We ran G₀W₀@r2SCAN on murdochite-type Ni6MnO8 [Fm-3m] (start: r²SCAN) and found that its G0W0 quasiparticle band gap (r2SCAN starting point) is 2.83 eV, its G0W0/r2SCAN lowest spin-allowed direct bandgap is 2.90 eV, its CBM exchange splitting ΔEex (G₀W₀/r²SCAN) is 0.43 eV and its VBM spin splitting from G0W0 with an r2SCAN starting point is 0.04 eV.
We ran G₀W₀@r2SCAN on ordered Ba0.5Sr0.5Fe2O4 [P-31m, #162] (start: r²SCAN) and found that its G0W0 quasiparticle band gap (r2SCAN starting point) is 4.22 eV, its G0W0/r2SCAN lowest spin-allowed direct bandgap is 4.23 eV, its CBM exchange splitting ΔEex (G₀W₀/r²SCAN) is 0.00 eV and its VBM spin splitting from G0W0 with an r2SCAN starting point is 0.00 eV.
When O'3-NaNiO2 (start: r²SCAN) is calculated with G₀W₀@r2SCAN, the G0W0 quasiparticle band gap (r2SCAN starting point) is 1.13 eV, the G0W0/r2SCAN lowest spin-allowed direct bandgap is 1.43 eV, the CBM exchange splitting ΔEex (G₀W₀/r²SCAN) is 0.00 eV and the VBM spin splitting from G0W0 with an r2SCAN starting point is 0.00 eV.
When MgVO3 [Cmcm, #63] (start: r²SCAN) is calculated with G₀W₀@r2SCAN, the G0W0 quasiparticle band gap (r2SCAN starting point) is 3.59 eV, the G0W0/r2SCAN lowest spin-allowed direct bandgap is 3.60 eV, the CBM exchange splitting ΔEex (G₀W₀/r²SCAN) is 0.00 eV and the VBM spin splitting from G0W0 with an r2SCAN starting point is 0.00 eV.